Calculated properties

We ran optB88-vdW on a neutral Sn interstitial in TiSn3S8 in R-3m (24-atom cell, from the pure elements) (remark: doubtful: it includes the strain energy of another functional's geometry) and found that its formation energy is -0.67 eV.
We ran HSE06 on Ga(i)× in Zr5Ga2Sb in Fmmm (32-atom cell, from the pure elements) (remark: doubtful: it includes the strain energy of another functional's geometry) and found that its formation energy is 1.18 eV.
We ran SG4 on Sb(As)× (site 3 of 3) in In8As7Sb in P-4m2 (32-atom cell, from the pure elements) (remark: doubtful: it includes the strain energy of another functional's geometry) and found that its formation energy is 0.28 eV.
When Vac(O)× (next to 1 Bi and 1 Sc) in ScBiO3 in P-1 (30-atom cell, from the pure elements) is calculated with WC (remark: doubtful: it includes the strain energy of another functional's geometry), the formation energy is 3.43 eV.
We ran PET-OMat-S (machine-learned potential) on a neutral S vacancy (site 4 of 8) in HgZn3S4 in R3m (48-atom cell, from the pure elements) and found that its formation energy is 3.66 eV.
When Vac(Cu)× (4-fold site) in Cu4GaP10 in R3m (30-atom cell, from the pure elements) is calculated with r2SCAN+SOC (remark: doubtful: it includes the strain energy of another functional's geometry), the formation energy is 2.07 eV.
We ran r²SCAN on a neutral Ge-on-Sn antisite (site 2 of 2) in SnGeTe2 in Pm (32-atom cell, from the pure elements) and found that its formation energy is 0.47 eV.
We ran r²SCAN on Al(La)× in La3RhAl3Ge2 in P31m (27-atom cell, from the pure elements) and found that its formation energy is 2.35 eV.
When Vac(S)× (site 2 of 4) in ScBiS2 in P1 (32-atom cell, from the pure elements) is calculated with LDA (remark: doubtful: it includes the strain energy of another functional's geometry), the formation energy is 2.43 eV.
When Vac(La)× (site 2 of 2) in LaZnSi in P63/mmc (36-atom cell, from the pure elements) is calculated with PET-OMAD-S (machine-learned potential), the formation energy is 3.32 eV.
When a neutral As vacancy (site 4 of 4) in In5AlP2As4 in P3m1 (48-atom cell, from the pure elements) is calculated with PET-OMat-S (machine-learned potential), the formation energy is 2.27 eV.
When Vac(Ag)× (next to 7 Ag, 2 Au and 2 Zn) in Au3Ag7Zn in P3 (33-atom cell, from the pure elements) is calculated with LDA (remark: doubtful: it includes the strain energy of another functional's geometry), the formation energy is 1.43 eV.
We ran SOGGA on Vac(Rb)× in Rb2MgZnF6 in P4/mmm (30-atom cell, from the pure elements) (remark: doubtful: it includes the strain energy of another functional's geometry) and found that its formation energy is 6.15 eV.
We ran SevenNet-0 (machine-learned potential) on Vac(In)× (site 1 of 2) in Ag12CuIn3 in P4/mmm (32-atom cell, from the pure elements) and found that its formation energy is 0.94 eV.
We ran PET-OMat-S (machine-learned potential) on Ni(V)× in Zr2VNi3 in R-3m (24-atom cell, from the pure elements) and found that its formation energy is -0.69 eV.
When Vac(In)× in MgInAl in I4mm (27-atom cell, from the pure elements) is calculated with HSE06 (remark: doubtful: it includes the strain energy of another functional's geometry), the formation energy is 0.54 eV.
When Al(Zr)× in Zr3Co2PdAl3 in P31m (27-atom cell, from the pure elements) is calculated with LDA (remark: doubtful: it includes the strain energy of another functional's geometry), the formation energy is 1.31 eV.
When Sr(i)× in SrLaGa2 in P-1 (32-atom cell, from the pure elements) is calculated with PBEsol, the formation energy is 1.88 eV.
We ran LAK on Vac(O)× (next to 1 Al, 2 Ga and 1 Mg) in MgZnGa2Al2O8 in Imm2 (28-atom cell, from the pure elements) (remark: doubtful: it includes the strain energy of another functional's geometry) and found that its formation energy is 6.25 eV.
We ran PBEsol on Vac(In)× in Zr5In3 in P63/mcm (32-atom cell, In-rich) and found that its formation energy is 2.66 eV.
When Vac(N)× (site 3 of 3) in In3Al2N5 in R-3m (40-atom cell, from the pure elements) is calculated with PBEsol, the formation energy is 2.55 eV.
We ran PET-OMat-S (machine-learned potential) on Vac(Ge)× in CdIn2GeN4 in I-42m (32-atom cell, from the pure elements) and found that its formation energy is 8.68 eV.
We ran PET-OMAD-S (machine-learned potential) on a neutral Sn vacancy (9-fold site) in LaIr6Sn4 in P-6m2 (33-atom cell, from the pure elements) and found that its formation energy is 1.21 eV.
We ran PBEsol on Vac(Se)× (site 6 of 6) in Cd7SnS2Se6 in Cm (32-atom cell, from the pure elements) (remark: doubtful: it relaxed to a cell whose proportions differ from the given one's by over 8%) and found that its formation energy is 2.15 eV.